Calculations on Sc2AsSb (P4/mmm) with DFT-r2SCAN yield a volume of 23.1 Å³/atom. Calculations on substitutional sulfur on the phosphorus site (SP) (next to 1 Al and 3 Ga) in Ga7AlN6P2 (P3m1) (1/8 substitution) with DFT-r2SCAN yield a lattice constant a of 3.328 Å, a lattice constant c of 22.10 Å, a mean distance from the doped site to its 4 nearest neighbours of 2.313 Å and a change in volume per atom of 0.253 %.